Calculated properties

SOGGA run on Pb3SnS2Se2 [Pmm2], ε_[100] = +1.5%, uniaxial finished: strain energy Es = 0.842 meV atom⁻¹, uniaxial stress (tension positive) = 0.691 GPa
SevenNet-0 (machine-learned potential) run on Na4BaAs2 [R-3m], +2% biaxial strain in the (10-10) plane finished: strain energy Es = 2.207 meV atom⁻¹, avg. in-plane stress (+ = tension) = 0.608 GPa